[rev-vdW-DF2] α-cristobalite SiO₂(101) surface with 4.9 single silanol groups per nm², band of the antisymmetric C-H stretch of CH3 bonded to N (the highest in wavenumber of 3 such; one mode per cell) at the reacting site after the step O-H* + Mo(NtBu)2(NMe2)2 → O-Mo(NtBu)2(NMe2)* + HNMe2, 1.6 nm² cell (remark: not checked against measurements; the product may have lower forms): IIR per cell (E ⊥ surface) = 1.6 km/mol
[rev-vdW-DF2] otherwise H-covered Si(110), band of the Ge-H stretch of GeH bonded to two Ge (one mode per cell) at the reacting site after the step GeH3* → GeH* + H2(g) (at two bonded surface atoms (Ge-GeH3 and Ge-H)), 1.3 nm² cell (remark: not checked against measurements; the product may have lower forms): IIR per cell (E ⊥ surface) = 1.4 km/mol